DFT results

crystal & space group & case & method & result \\
\hline
full-Heusler Ru$_{2}$SnTi & - & temperature: 300 & DFT-PBEsol & proportion of heat-carrying phonon scattering caused by 4-phonon interactions at 300 K (Peierls-Boltzmann equation, DFT-PBEsol) 4.9 %; MFP above which phonons contribute half of κ$_{L}$ at 300 K from the Boltzmann transport equation with PBEsol 28.8 nm \\
Ag$_{3}$P$_{6}$Si$_{3}$Sn$_{2}$ & I-43m, no. 217 & - & DFT-HSE06 & calculated band-gap energy 0.47 eV \\